Computed values

Calculations on a free-standing 2D crystal of MnBr2 with HSE06 hybrid DFT yield an electron affinity of 3.2 eV.
Calculations on a free-standing 2D crystal of SnGeO4 with HSE06+D3(BJ) yield an electron affinity of 5.3 eV.
With GGA-PBEsol, we obtain for a free-standing 2D crystal of PbSrPI (remark: doubtful) an electron affinity of 5.0 eV.
With r2SCAN meta-GGA, we obtain for a sheet of SnPtS4 an electron affinity of 4.9 eV.
With PW91, we obtain for a free-standing 2D crystal of ZnMgPI (uniaxial strain of +3% in the sheet plane, transverse to the shortest primitive vector, no Poisson relaxation) (remark: doubtful) an electron affinity of 2.2 eV.
Calculations on a sheet of In2SbI with GGA-PBEsol (remark: doubtful) yield an electron affinity of 2.9 eV.
Calculations on a free-standing 2D crystal of GeSe with GGA-PBEsol yield an electron affinity of 3.4 eV.
With GGA-PBEsol, we obtain for a free-standing 2D crystal of MoSSe an electron affinity of 3.9 eV.
With GGA-PBE, we obtain for a free-standing 2D crystal of Pb2ZnO3 (constrained to the ZnSn2O3 lattice) an electron affinity of 2.2 eV.
Calculations on a sheet of InSe with HSE06 hybrid DFT yield an electron affinity of 4.2 eV.
With HSE06@PBE, we obtain for a free-standing 2D crystal of SnGeS2Se2 (uniaxial strain εxx = -2%, x ∥ shortest lattice vector) an electron affinity of 5.3 eV.
With GGA-PBE, we obtain for a free-standing 2D crystal of SnGeSe2 (remark: doubtful) an electron affinity of 3.7 eV.
Calculations on a free-standing 2D crystal of ZrHfSe6 (biaxial in-plane strain ε = +2%) with r2SCAN meta-GGA (remark: doubtful) yield an electron affinity of 4.9 eV.
With GGA-PBE, we obtain for a sheet of TiCrCl6 an electron affinity of 4.9 eV.
Calculations on a sheet of AuCl with PBE0@PBE yield an electron affinity of 2.7 eV.
Calculations on a free-standing 2D crystal of As2Se3 (biaxial in-plane strain ε = +2.4%) with GGA-PBEsol yield an electron affinity of 3.8 eV.
Calculations on a sheet of CoCl2 (+1% uniaxial strain along a shortest lattice vector) with r2SCAN meta-GGA yield an electron affinity of 5.4 eV.
With GGA-PBE, we obtain for a sheet of MoS2 an electron affinity of 4.3 eV.
Calculations on a free-standing 2D crystal of SiPH6F with PW91 (remark: doubtful) yield an electron affinity of 1.6 eV.
Calculations on a sheet of HfTe2 with r2SCAN meta-GGA yield an electron affinity of 4.7 eV.
Calculations on a free-standing 2D crystal of Cd2SSe with LAK (remark: doubtful) yield an electron affinity of 4.2 eV.
Calculations on a sheet of WMoSe4 with DFT-LDA yield an electron affinity of 3.9 eV.
With HSE03, we obtain for a sheet of GaSbSTe2 (remark: doubtful) an electron affinity of 5.2 eV.
Calculations on a free-standing 2D crystal of WMoS4 with r2SCAN meta-GGA yield an electron affinity of 4.0 eV.
Calculations on a sheet of WTe2 with GGA-PBEsol yield an electron affinity of 3.5 eV.
With rSCAN, we obtain for a free-standing 2D crystal of MoO3 (biaxial in-plane strain ε = +1.5%) an electron affinity of 6.8 eV.
Calculations on a free-standing 2D crystal of Sn2HfSSe5 (uniaxial strain εxx = -0.5%, x ∥ shortest lattice vector) with HSE06@PBE (remark: doubtful) yield an electron affinity of 5.5 eV.
With DFT-LDA, we obtain for a sheet of PbSnI6 (+4.8% biaxial strain in its plane) an electron affinity of 5.5 eV.
With HSEsol, we obtain for a sheet of TiSnS4 (+4.8% biaxial strain in its plane) an electron affinity of 6.3 eV.
With GGA-PBE, we obtain for a free-standing 2D crystal of WSTe (biaxial in-plane strain ε = -1%) (remark: doubtful) an electron affinity of 3.0 eV.
With HSE06@PBE, we obtain for a sheet of BAs an electron affinity of 3.9 eV.
With GGA-PBE, we obtain for a free-standing 2D crystal of SnO an electron affinity of 2.3 eV.